Simulation summary

1. W2MoS6 [Cm]: PBEsol calculated smallest direct gap 1.420 eV